DFT results

orthorhombic ZnCdSeTe (#24), at 8 GPa by Stillinger-Weber (force field) (remark: without LO-TO splitting) => highest-frequency Γ mode without LO–TO splitting 330 cm⁻¹
monoclinic MnCaSe<sub>2</sub>O<sub>8</sub> (#12) by CHGNet 0.3.0 (machine-learned potential) (remark: without LO-TO splitting) => highest-frequency Γ mode without LO–TO splitting 806 cm⁻¹
NaLiZnSe2 (P3m1) by DFT-LDA (remark: without LO-TO splitting) => highest-frequency Γ mode without LO–TO splitting 401 cm⁻¹
orthorhombic AgLi<sub>5</sub>H<sub>4</sub>At<sub>2</sub> (#21) by DFT (PBEsol) (remark: without LO-TO splitting) => highest-frequency Γ mode without LO–TO splitting 907 cm⁻¹